DFT results

an O vacancy holding two H in amorphous In-Zn oxide (In:Zn = 1:3), Fermi level at the conduction band minimum, against ½O2 and ½H2 by HSE06 hybrid DFT (remark: a learned potential made the glass; not checked against measurements) => standard deviation of the formation energy over sites, charge state +2 0.40 eV, standard deviation of the formation energy over sites, charge state 0 0.29 eV
polar orthorhombic (Pca21) Hf0.5Zr0.5O2 with Ti on 6.25% of the cation sites, ε = -1% (biaxial), (001) film, Hf15Zr15Ti2O64 SQS supercell, uniform P reversal, spacer and polar layers trading places by r2SCAN meta-GGA (remark: not checked against measurements) => polarization switching barrier 60.9 meV per formula unit, end-point energy difference of the switching path (final minus initial) at fixed dopant arrangement 0.1 meV per formula unit, c-axis spontaneous polarization, half the polarization change on switching 55.1 μC/cm²
Si3 Ti5 (P6_3/mcm, hexagonal), Zn diffusing interstitially by RPBE on r2SCAN geometries (remark: not checked against measurements) => energy barrier for migration parallel to [001] 1.03 eV, Em (3D), upper bound 3.64 eV, transition-state solution energy of Zn, highest saddle, vs. elemental bulk Zn 2.32 eV
(111) surface of silicon with every outermost atom terminated by a single hydrogen atom, etch step (*Si)Si(OH)3 + H2O(g) + H2O(g) → *SiH + H2O(g) + Si(OH)4(g) (H2O breaking the last Si-Si back bond, with a second H2O as the proton's relay; once the site has reacted with 2 H2O), 1.15 nm² slab model by HSE06-D3(BJ)//r2SCAN+rVV10 (remark: r2SCAN+rVV10 missed its lab check on barriers) => activation barrier (from an intermediate) 1.38 eV, transition-state energy relative to the separated reactants 0.22 eV
aqueous half-reaction [Sn(C2O4)(OH)2(H2O)2] + 2 H⁺ + 2 e⁻ ⇌ [Sn(C2O4)(H2O)2] + 2 H2O, ligand, in any protonation state: oxalate by ωB97M-V/SMD//B3LYP-D4 with 12 explicit outer waters plus a DLPNO-CCSD(T) correction found without them (remark: the method's mean absolute error on like measurements is 0.09 V) => standard-state reduction potential referenced to SHE 0.10 V
ligand redistribution CuCl(g) + AlH(CH3)2(g) → CuH(g) + Al(CH3)2Cl(g) by transition-state theory with Eckart tunneling on r2SCAN-D4//ωB97X-D3(BJ) (remark: not checked against measurements; in ωB97M-V at 300 °C it's limited by collisions, so only an upper bound; overstated, as the saddle lies below the reactants; the pair may be trapped as a complex) => decadic logarithm of the reaction rate constant in cm³ per molecule per second at 100 °C in the high-pressure limit -9.4, decadic logarithm of the reaction rate constant in cm³ per molecule per second at 200 °C in the high-pressure limit -9.4, decadic logarithm of the reaction rate constant in cm³ per molecule per second at 300 °C in the high-pressure limit -9.3, decadic logarithm of the reaction rate constant in cm³ per molecule per second at 400 °C in the high-pressure limit -9.3
amorphous fluorinated silicon oxide (SiOF) with 7 at.% fluorine (simulation cell Si36F8O68), reaction Si-F + NH3 → Si-NH2 + HF of one molecule with one Si-F bond, at one Si–F bond of length 1.58 Å chosen for an energetically low product, with nearest neighbours 1 F and 3 O for the attacked atom and 1 Si for the leaving atom by r2SCAN on r2SCAN+rVV10 geometries (remark: barely checked against measurements; the glass is a bond-switching model; probably about 0.2 eV too low, to judge by coupled cluster on molecules) => TS energy (relative to the isolated molecule and bare glass) 0.87 eV, barrier height from the molecule's lowest-energy configuration adjacent to the bond 0.97 eV
amorphous Al2O3 surface with an OH density of 7.2 nm⁻², reaction EtOH → OEt* + H* (by O-H scission; EtOH = ethanol), slab cell with a surface area of 1.11 nm² by HSE06-D3(BJ)//r2SCAN+rVV10 (remark: not checked against measurements; one patch of a glass that a learned potential made; the product is barely a minimum; the slab has a lower form) => reaction energy before product desorption, relative to the separated reactants -0.56 eV
CN adlayer on Si-terminated CoSi2(111), lateral cell area: 1.12 nm² by optB88-vdW//rev-vdW-DF2 (remark: not checked against measurements; the surface itself rearranges; at best metastable in rev-vdW-DF2) => average formation energy ΔE_form per adsorbed species at 11.7 adsorbates/nm², with gaseous CH4, NH3 and H2 as references 2.84 eV, average formation energy ΔE_form per adsorbed species at 13.5 adsorbates/nm², with gaseous CH4, NH3 and H2 as references 3.15 eV
reaction SiCl2(NH2)2(g) → SiCl2(NH2)(g) + NH2(g) by CCSD(T)//ωB97X-D3(BJ) (remark: not checked against measurements) => bond dissociation energy D_0 4.78 eV
Mg1 O1 (Fm-3m, cubic), C-for-O substitution, charge +1, spin 3/2, about Oh symmetry, nucleus: Mg with 5 O at 1.98 to 2.10 Å and 1 C at 2.25 Å, 2.25 Å from the atom with the most spin, mean of 6 alike by r2SCAN on HSE06 geometries (remark: the isotropic part lacks core polarization) => isotropic part of the ²⁵Mg hyperfine tensor -0.85 MHz, magnesium-25 anisotropic HFCC b defined by A∥ = a_iso + 2b -0.77 MHz
Mo native oxide, modeled as a-MoO3 with 4.1 OH/nm², reaction O-H* + Ru(tmm)(CO)3 → O-Ru(CO)3(tmm·H)* (Ru(tmm)(CO)3 = tricarbonyl(trimethylenemethane)ruthenium) at a full inhibitor layer of 3-hexyne (bound by hexyne + H* → C6H11*; 2.7 per nm²), less one molecule per cell,, 1.46 nm² supercell, gas pressure 10 Pa by transition-state theory on r2SCAN+rVV10 (remark: not checked against measurements; a surface atom is drawn up, over an unknown barrier; an unconfirmed saddle; one patch of a glass that a learned potential made; the product can fall back, so it assumes a further step that takes 1 s; with estimated vibrations) => log10(net TOF / s⁻¹) at 150 °C, without competing reactions -12.2, log10(net TOF / s⁻¹) at 250 °C, without competing reactions -11.3, log10(net TOF / s⁻¹) at 350 °C, without competing reactions -11.6
substitutional N at the O site in amorphous InGaZnO4 quenched at 270 K/ps, O site with d(O–Ga) = 1.82 Å and d(O–In) = 2.14, 2.32 Å in the defect-free cell, εF at CBM, μ = ½E(N2) and ½E(O2) by DD-PBE0 (remark: a learned potential made the glass; not checked against measurements, and a related check on crystals missed; one site in one model) => charged-state formation energy (q = +1) 5.23 eV, charged-state formation energy (q = -1) 3.20 eV
AlN (wurtzite), O content 12.5% of anion sites, compensating cation vacancies 4.17% of cation sites, Al46N42O6 cell at zero stress, most favorable ferroelectric switching path found without constraints in 48 formula units by HSE06 on r2SCAN+rVV10 geometries (remark: not checked against measurements) => polarization switching barrier 76.1 meV per formula unit
a free-standing (010) film of 2 cation layers cut from monoclinic (P21/c) HfO2, bare by HSE06 on r2SCAN+rVV10 geometries (remark: this method missed its lab check; it may have no barrier to the lower form; only metastable; the k-mesh can miss a band edge) => depth of the bulk valence band maximum below the average of the two surface vacuum levels 8.14 eV
polar orthorhombic (Pca21) Hf0.5Zr0.5O2, clamped to the polar phase's (001) plane at +2% biaxial strain, in its own lowest orientation, one quasi-random Hf16Zr16O64 cell by HSE06 on r2SCAN+rVV10 geometries (remark: not checked against measurements) => highest occupied level relative to that of the polar Pca2_1 film, aligned at the anions -0.02 eV, CBO with respect to the polar Pca21 film, aligned at the anions -0.08 eV